crystal, system, functional, remark, "increase in I_IR per cell, reported as one line of the same peak amplitude [km/mol]"
"Si(100)-(2×1), with one NH2 and one H on each dimer, and every NH2 on the same side of the row", "gain peak (mostly the bend of NH bonded to two Si) in the infrared difference spectrum (after less before, reacting groups only, field normal to the surface, 20 cm-1 line width) of the step N-H* + SiMe3(NMe2) → N-SiMe3* + HNMe2, 1.2 nm² cell", r2SCAN+rVV10, "not checked against measurements; this method's intensities are noisy on Si and Ge, and weak ones by twofold or more; the product may have lower forms", 41
amorphous SiO2 with 4.1 OH/nm², "gain peak (mostly the symmetric C-H stretch of CH3 bonded to C) in the infrared difference spectrum (after less before, reacting groups only, field normal to the surface, 20 cm-1 line width) of the step O-H* + Si(nPr)Cl3 → O-Si(nPr)Cl2* + HCl, slab model with a cell area of 1.5 nm²", r2SCAN+rVV10, "not checked against measurements; one small patch, and a learned potential made the glass; the product may have lower forms", 6.3